CsPdH (Cmcm, orthorhombic) by DFT-r2SCAN => computed Eg^dir 1.38 eV
Ta2CP (P6_3/mmc, hexagonal) by DFT-PBEsol => e-ph-limited resistivity at 300 K, minimised over current direction 12.91 μΩ·cm, ρ_max/ρ_min over crystal directions 1.17, electron-phonon resistivity at 77 K in the Ziman approximation 1.81 μΩ·cm, phonon-limited temperature coefficient of resistivity α (300 K) 0.41 % per K, Drude transport lifetime τtr at T = 300 K 11.0 fs, unscreened plasma energy ħω_p calculated with the PBEsol functional 5.57 eV
CsNaCdSe2 (I-4m2, tetragonal) by DD-RSH-CAM with spin-orbit coupling => computed band gap Eg 2.94 eV
RbReO2Cl4 (P1) by r2SCAN+rVV10 => average volume per atom 23.4 A^3/atom
Ba2CrS2Br2 (I4/mmm) by DFT-HSE06 => computed band gap Eg 2.71 eV
GaPN2 (P2_1, monoclinic) by strained cells' levels (r2SCAN, without spin-orbit coupling) => hole deformation potential 1.7 eV
CsInCl3 (Fm-3m, cubic), gap: G0W0 by the Bethe-Salpeter equation (on r2SCAN's bands) => BSE binding energy of the lowest singlet exciton 0.478 eV, energy difference ΔE between the lowest bright exciton and the lowest singlet state 5 meV, first bright exciton's total oscillator strength 4.40 per nm³, oscillator strength f of the lowest-energy bright exciton, maximized over light polarization 4.4 per nm³, energy of the lowest singlet exciton relative to the lowest triplet 171.0 meV
KGeIF2 (P2_1/m, monoclinic) by DFT-r2SCAN => electron Fröhlich coupling constant α 5.36, Fröhlich polaron binding energy for electrons 134.1 meV, Fröhlich hole–LO-phonon coupling constant α 7.81, mode-averaged longitudinal polar-optical phonon energy 23 meV, electronic dielectric constant used for the polaron calculation 3.02, ε_static (polaron model input) 6.6
K2PtBi2 (Cmcm, orthorhombic) by r2SCAN+rVV10 => width of the photon-energy range with indefinite permittivity 0.09 eV, C* value in CIELAB colour space 7, L* colour parameter 57, CIELAB red–green component -1, CIELAB yellow-blue coordinate b* -7, lowest plasma energy ħω_p over all polarisations 2.91 eV
Mg3ZnO4 (I4/mmm, tetragonal), gap: HSE06, wavelength: 589, thickness: 500 by an independent-particle absorption spectrum (r2SCAN, shifted to HSE06's gap) => computed absorption onset offset E_onset − Eg 1.07 eV, spread of the absorption onset energy E_onset between polarisations 0.00 eV, absorption coefficient at 589 nm 0.00 per μm, theoretical maximum solar cell efficiency for a film 500 nm thick 0.0 %, RI at 589 nm 1.81, Δn at 589 nm 0.015
platinum monosilicide (P2_13, cubic) by DFT-r2SCAN => density ρ 12.35 g/cm^3, energy relative to competing phases 237 meV per atom, cohesive energy Ec 5.63 eV atom⁻¹, N(EF) 0.11 per eV per atom; vs expt.: PtSi (MnP type, Pnma): density 12.394 g/cm³ (X-ray density)
BiCdO3 (R3) by vdW-DF3-opt2 => E_nonpolar − E_polar 27.0 meV per atom, ferroelectric switching barrier 37.4 meV per atom
LuMgAlC2 (P3m1, trigonal) by DFT-r2SCAN => density ρ 6.39 g/cm^3, energy relative to competing phases 110 meV per atom, cohesive energy Ec 5.24 eV atom⁻¹
AlZr4N5 (P3m1, trigonal) by DFT-r2SCAN => density ρ 6.43 g/cm^3, cohesive energy Ec 6.76 eV atom⁻¹, N(EF) 0.27 per eV per atom
zirconium(II) bromide (R3m, rhombohedral) by DFT-HSE06 => computed band gap Eg 1.10 eV
RbRh2P2 (I4/mmm, tetragonal) by DFT-r2SCAN => magnetization M 0.00 μB per atom
PrPdIn5 (P4/mmm, tetragonal) by a learned potential, at 300 K with vibrations, on a structure that the potential relaxed and DFT didn't => mean atomic volume at T = 300 K from a machine-learned force field with lattice vibrations 23.54 A^3/atom
SrPdIn2 (Cmcm, orthorhombic) by DFT-r2SCAN => computed band gap Eg 0.00 eV
In3AsSe2S (R3m, rhombohedral) by a calculation of effective masses (r2SCAN on HSE06+D3's structure, without spin-orbit coupling) => mean hole effective mass mh* 0.73 m0, electron density-of-states effective mass 0.10 m0, minimum directional electron effective mass 0.11 m0, largest principal value of the conduction-band effective mass tensor 0.12 m0, energy separation to the next conduction band at the CBM 1.63 eV, m*_DOS,h 1.91 m0
Na32O15 (Im-3m), gap: G0W0 by the Bethe-Salpeter equation (on r2SCAN's bands) => BSE binding energy of the lowest singlet exciton 0.474 eV, first bright exciton's total oscillator strength 2.39 per nm³, oscillator strength f of the lowest-energy bright exciton, maximized over light polarization 2.4 per nm³, energy of the lowest singlet exciton relative to the lowest triplet 312.5 meV
beta-beryllium dihydroxide by r2SCAN+D3 => density ρ 1.97 g/cm^3, energy relative to competing phases 1 meV per atom; vs expt.: density 1924 kg/m³ (behoite, β, 298 K)
LaCuSi3 (I4mm, tetragonal) by DFT-r2SCAN => density ρ 5.36 g/cm^3, energy relative to competing phases 112 meV per atom, cohesive energy Ec 4.78 eV atom⁻¹, N(EF) 0.39 per eV per atom
PdPtZn2 (P4/mmm) by DFT-r2SCAN => magnetization M 0.00 μB per atom
InNbO2Cl2 (Amm2, orthorhombic) by vdW-DF-cx => density ρ 4.05 g/cm^3, energy relative to competing phases 86 meV per atom
CsRaSb (Pnma, orthorhombic) by r2SCAN+rVV10 => average volume per atom 49.5 A^3/atom
Cs2BiReO6 (R3) by r2SCAN, of the electrons alone, at long wavelengths => refr. index 1.833, birefringence 0.097
HgGaF4 (P-1, triclinic) by DFT-r2SCAN => density ρ 6.36 g/cm^3, energy relative to competing phases 36 meV per atom, cohesive energy Ec 3.49 eV atom⁻¹
CaZnOSe (P6_3mc, hexagonal) by DFT-r2SCAN => magnetization M 0.00 μB per atom
SrPb3GeSe5 (Cm, monoclinic) by r2SCAN+rVV10 => average volume per atom 28.1 A^3/atom
double perovskite Ba2ZnMoO6 by the Bethe-Salpeter equation (on r2SCAN's bands) => BSE binding energy of the lowest singlet exciton 0.946 eV, E(first bright exciton) − E(S1) 397 meV, first bright exciton's total oscillator strength 1.60 per nm³, oscillator strength f of the lowest-energy bright exciton, maximized over light polarization 1.6 per nm³, energy of the lowest singlet exciton relative to the lowest triplet 379.7 meV
RuCu2AlSi (P4/nmm, tetragonal) by DFT-r2SCAN => enthalpy of formation -0.39 eV atom⁻¹
Ra2LuSbO6 (Fm-3m) by DFT-HSE06 => computed Eg^dir 5.12 eV, computed band gap with SOC 5.12 eV, density ρ 9.33 g/cm^3, energy relative to competing phases -97 meV per atom